Compound; Space group; Functional; Result
C4H4O3N2; P-1, #2; r2SCAN+rVV10 shifted to the HSE06 gap; "threshold energy for direct absorption of 1 per micrometer 3.76 eV; computed absorption onset relative to the band gap 0.11 eV; threshold energy for direct absorption of 10 per micrometer 3.77 eV; 589 nm absorption coefficient due to k-conserving transitions 0.00 per μm; limiting efficiency of a 0.5-micrometre-thick solar cell based on the direct absorption spectrum 0.4 %"
Sr2PdAs3; Fmmm, #69; r2SCAN+rVV10; "⟨V_Bader⟩(Sr) 19.2 Å³; ⟨V_Bader⟩(Pd) 25.1 Å³; ⟨V_Bader⟩(As) 27.7 Å³"
K2NaGaSb2; Ibam, #72; r2SCAN+rVV10; "⟨V_Bader⟩(K) 24.7 Å³; ⟨V_Bader⟩(Na) 10.4 Å³; ⟨V_Bader⟩(Ga) 20.4 Å³; ⟨V_Bader⟩(Sb) 55.7 Å³"
Mn2NiPtSb2; R3m; DFT (r2SCAN); "saturation magnetic polarisation Js 0.86 T; spin polarization of the density of states at the Fermi level 44 %"
thallium(I) oxalate (Tl2C2O4); P21/c, #14; DFT (r2SCAN); "electric field gradient (EFG) Vzz at thallium nuclei -8.87 ×10²¹ V/m²; ηQ(Tl) 0.17; electric field gradient (EFG) Vzz at carbon nuclei 3.80 ×10²¹ V/m²; ηQ(C) 0.26"
C14H11Cl3N4O2; P-1, #2; r2SCAN+rVV10 shifted to the HSE06 gap; "threshold energy for direct absorption of 1 per micrometer 4.31 eV; computed absorption onset relative to the band gap 0.05 eV; threshold energy for direct absorption of 10 per micrometer 4.31 eV; 589 nm absorption coefficient due to k-conserving transitions 0.00 per μm; limiting efficiency of a 0.5-micrometre-thick solar cell based on the direct absorption spectrum 0.0 %"
Ag4(SO4)Te; P213, #198; DFT (r2SCAN); "electron DOS mass mde 0.35 m_0; electron effective density of states (Nc) at 300 K 5.2e+18 cm⁻³; ΔE to next CB 1.53 eV; effective mass of a hole (m*h) 5.2 m_0; density of states effective mass of holes 14 m_0; effective valence band density of states (300 K) 1.4e+21 cm⁻³"
Ba3GdLuS6; R-3c, #167; r2SCAN+rVV10; total magnetic moment per atom 0.64 μB/atom